Calculated properties

crystal; symmetry; system; theory; remark; result; experiment
TaLaCa2O6; No. 12; +2.25% shear strain between [100] and [010]; MACE-MPA-0 (machine-learned potential); -; "energy difference ΔE with respect to the unstrained lattice 0.454 meV/atom; τ_shear 0.445 GPa"; -
AlGaNbTi; No. 47; -1% biaxial strain in the (100) plane; HSE06; doubtful: the k-mesh, or the interpolation on it, may be too coarse; N(E) within ~0.2 eV of EF 0.383 states/eV per atom; -
coesite (SiO2); -; +2.4% biaxial strain in the (100) plane, other dimensions held; r²SCAN+D3(BJ); -; "average ε∞ 2.503; static refractive index n(0) averaged over directions 1.582"; "unstrained SiO2 (amorphous): electronic permittivity = 2.25; unstrained SiO2 (coesite, C2/c): refractive index = 1.6 (at 589 nm)"
alpha-AlAgO2; -; +0.8% biaxial strain in the (10-10) plane; r²SCAN; -; "wavenumber of the lowest-lying optical phonon at the Brillouin zone centre (negative if imaginary) 96.90 1/cm; average ε∞ 5.330; static refractive index n(0) averaged over directions 2.309"; -
NbAlSr2O6; No. 225; -1% biaxial strain in the (110) plane; HSE06; -; calculated lowest direct band-gap energy E_dir 4.491 eV; -
InAgPdNi; No. 47; -; MACE-MPA-0 (machine-learned potential); -; "VRH shear modulus G 42.45 GPa; Hill Young's modulus EH 113.3 GPa; Poisson's ratio (Voigt–Reuss–Hill average) 0.335; polycrystalline P-wave velocity 4.127 km s⁻¹; polycrystalline shear wave velocity 2.057 km s⁻¹; Debye temperature (elastic) 272.4 K"; -
CuV3; No. 65; at 5 GPa; MS-B86bl; -; average volume per atom 12.5 Å³/atom; -
SrPbCu2As2; P-3m1; -; PBEsol; without LO-TO splitting; highest-frequency Γ mode without LO–TO splitting 211 1/cm; -
Cd2MgS2Te; No. 156; at 6 GPa; PET-OMAD-S (machine-learned potential); -; average volume per atom 24.5 Å³/atom; -
3C-SiC; F-43m; +0.5% biaxial strain in the (111) plane; r²SCAN; -; wavenumber of the lowest-lying optical phonon at the Brillouin zone centre (negative if imaginary) 787.7 1/cm; -
AlTlPAs; No. 160; -; PBEsol; -; K0 63 GPa; -
RuW2Ta3; No. 123; -; r²SCAN; without LO-TO splitting; highest-frequency Γ mode without LO–TO splitting 221 1/cm; -
Cd2SrO3; No. 71; -; r²SCAN+D4; -; conduction-band effective mass 0.24 m_e; -
chalcopyrite InCuTe2; -; -0.5% biaxial strain in the (110) plane; PET-OMAD-S (machine-learned potential); without LO-TO splitting; highest-frequency Γ mode without LO–TO splitting 184 1/cm; -
HgZnSSe; R3m; -1% biaxial strain in the (0001) plane; optPBE-vdW; -; wavenumber of the lowest-lying optical phonon at the Brillouin zone centre (negative if imaginary) 16.59 1/cm; -
Ag2GeSn; No. 123; -; PBEsol; -; "C33 115.2 GPa; C44 3.75 GPa; ħω_p (directional average) 8.053 eV; ab-plane unscreened plasma frequency 8.291 eV; unscreened plasma frequency along c 7.554 eV; bulk resistivity × MFP, directional mean 9.356 10⁻¹⁶ Ω m²"; -